DFT results

compound; space group; theory; avg. Bader charge (Ni) [e]; avg. Bader charge (Pt) [e]
Ni2Pt3 intermetallic; P-1; r2SCAN meta-GGA; 0.42; -0.28